Q: What does DFT (r2SCAN) give for Ca6HN6Tc2 (space group R-3)?
A: The mean Bader charge (Ca) is 1.44 e, the mean Bader charge (Tc) is 1.03 e, the mean Bader charge (N) is -1.65 e and the mean Bader charge (H) is -0.80 e.

Q: What does DFT (r2SCAN) give for BiPbPd2 (space group Cmc2_1)?
A: The mean Bader charge (Pd) is -0.42 e, the mean Bader charge (Pb) is 0.45 e and the mean Bader charge (Bi) is 0.39 e.

Q: What does r2SCAN+rVV10 give for CuLiTe3Zr (space group C2/m)?
A: The mean Bader charge (Li) is 0.88 e, the mean Bader charge (Cu) is 0.11 e, the mean Bader charge (Zr) is 1.75 e and the mean Bader charge (Te) is -0.91 e.

Task: estimate the DFT (r2SCAN) result for O4RuSr (space group I4_1/amd).
Answer: mean Bader charge (Sr) 1.69 e, mean Bader charge (Ru) 2.12 e and mean Bader charge (O) -0.95 e